Simulation summary

Crystal  Case  Theory  Shortest bond length Hf-O [Å]  Longest bond length Hf-O [Å]  Bond length Hf-C (to the adsorbate) [Å]
hydroxylated monoclinic HfO2(-111), with 2.3 terminal OH and 2.3 bridging OH per nm²  surface Hf atom (bonded to 6 O, and to C of the adsorbate; 1.6 Å below the adsorbate-free surface's top heavy atom) beside intact adsorbed RuCp2, coverage 0.76 per nm²  r²SCAN+rVV10  2.03  2.21  2.86